{"formula": "a bilayer of H-MoSTe (Te-Mo-S from the bottom) on WSe2 in AbA CbC stacking", "case": "sites lettered from the bottom, anions in capitals, strained to a common lattice", "xc": "r2SCAN+rVV10", "remark": "not checked against measurements", "stacking energy relative to AbA BaB [meV per unit cell]": 31.88, "vertical distance between the nearest atomic planes of adjacent layers [Å]": 3.632, "change in electrostatic potential from the bottom vacuum to the top vacuum [mV]": -1433.4, "interlayer shear mode frequency in the rigid-layer approximation [cm^-1]": 8.3, "ω_LBM (rigid layers) [cm^-1]": 24.1, "areal density of electrons transferred from the bottom to the top layer [×10¹² cm⁻²]": -3.35}
{"formula": "SiFI3 on Si-terminated Mo3Si(110)", "xc": "rev-vdW-DF2", "remark": "some starts fell apart, so it may be short-lived", "shortest Si(adsorbate)–Si(surface) bond length [Å]": 2.46, "minimum adsorbate–surface I–Mo distance [Å]": 2.87, "internal F-Si bond length of the adsorbate [Å]": 1.62, "longest Si-I bond length in the adsorbate [Å]": 2.74}
{"formula": "Ga–In pair (neutral atoms, isolated)", "case": "lowest electronic state found, head-on collision, by centre-of-mass energy", "xc": "scalar-relativistic ωB97M-V", "remark": "not checked against measurements", "internuclear separation at closest approach for E = 1000 eV [Å]": 0.634, "internuclear separation at closest approach for E = 3000 eV [Å]": 0.4571}
{"formula": "α-cristobalite SiO2(101) with 4.9 single silanols per nm²", "case": "reaction O-H* + SiMe3(NHSiMe3) → O-SiMe2(NHSiMe3)* + CH4 (first ligand exchange), 1.63 nm² cell", "xc": "HSE06-D3(BJ)//r2SCAN+rVV10", "theoretical band gap of the thin slab before the reaction step (surface states included) [eV]": 7.75, "top of the slab's occupied states referenced to vacuum before the step [eV]": -9.20, "vacuum-referenced LUMO level of the slab prior to the reaction [eV]": -1.44, "theoretical transition-state bandgap of the thin slab with surface states included [eV]": 6.23, "theoretical energy gap of the reacted thin slab including surface states once any gaseous product has left [eV]": 6.10, "highest occupied level of the slab relative to the vacuum level after the reaction and removal of any gaseous product [eV]": -7.17}
{"formula": "the reaction Rh(CH2CHCH2)* → Rh(CH2CHCH)* + H* on Si-terminated MnP-type RhSi(011) (axes b < a < c)", "xc": "optB88-vdW//rev-vdW-DF2", "remark": "this method puts whole depositions too far uphill", "reaction energy relative to isolated adsorbed species, without coadsorbate interactions [eV]": 0.60}
{"formula": "unsupported (001) nanosheet comprising 6 cationic layers of orthorhombic Pca21-HfO2", "case": "polar axis c, 1×2 cell, with 2 × (OH⁻ added on the positive face and H⁺ added on the negative face), doped with 1 Ti for Hf per 52 Å² cell, dopants in the outermost cation layer at the polarization's negative face", "xc": "LDA on r2SCAN+rVV10 geometries", "remark": "not checked against measurements; sensitive to the arrangement of H", "doping-induced change in the vacuum level difference (positive polar surface minus negative polar surface) [eV]": -0.02}
{"formula": "InGaZnO4 (R3m) with Ti on 11.1% of the Zn sites (1.4×10²¹ cm⁻³)", "case": "crystal with Ga and Zn in separate layers, periodic array of neutral dopants, at the undoped r2SCAN lattice, no spin-orbit coupling", "xc": "LAK on r2SCAN geometries", "remark": "the same calculation in HSE06 missed its lab check", "c-axis optical effective mass of the undoped host at the same electron density in the rigid-band approximation [m_e]": 0.518, "optical effective mass perpendicular to the c axis (undoped host, rigid bands, same electron concentration) [m_e]": 0.444}
{"formula": "hydroxylated α-Al2O3(0001) (15.3 bridging OH/nm²)", "case": "surface O atom (bonded to 2 Al, and to Si of the adsorbate; accepting an H bond from O; 0.2 Å above the adsorbate-free surface's top heavy atom) beside the adsorbed product of the step O-H* + SiPh(OMe)3 → O-SiPh(OMe)2* + MeOH, coverage 0.73 per nm²", "xc": "r2SCAN ΔSCF on r2SCAN+rVV10 geometries", "remark": "its lab check passed, but had no case like this; the product may have lower forms", "oxygen 1s ionisation energy referred to the adsorbate-free surface's vacuum level after calibration against a single measured line [eV]": 535.27, "O 1s CLS relative to the substrate component [eV]": 1.03, "O 1s initial-state shift vs. the substrate line [eV]": 0.81, "relaxation contribution to the O 1s chemical shift with respect to the substrate peak [eV]": 0.22}